gas-phase reaction RuOF4 → RuOF3 + F / a collision-limit estimate on ωB97M-V//PBE0-D3(BJ) with Lindemann falloff (remark: not checked against measurements) / log k upper limit (base 10, k in s⁻¹) at 300 °C and 100 Pa N2 -8.1
gas-phase reaction Al(hfac)(CH3)2 → Al(hfac)(CH3) + CH3, hfac: hexafluoroacetylacetonate / a collision-limit estimate on ωB97M-V//PBE0-D3(BJ) with Lindemann falloff (remark: not checked against measurements) / log k upper limit (base 10, k in s⁻¹) at 300 °C and 100 Pa N2 -5.3